DFT results

Crystal	Symmetry	Method	Result
Hg2Mg3SSe4	R3m, rhombohedral	DFT-HSE06	calculated E_g (direct) 1.016 eV; directional harmonic mean hole mass ⟨1/m_h*⟩⁻¹ 0.277 m_e
HfS6TiZr	P312, trigonal	HSE06+D3(BJ)	calculated E_g (direct) 1.775 eV; directional harmonic mean hole mass ⟨1/m_h*⟩⁻¹ 0.540 m_e; shear modulus (VRH average) 34.28 GPa; Young's modulus E in the Hill approximation 82.95 GPa; stiffness matrix element C11 159.8 GPa; stiffness matrix element C12 31.01 GPa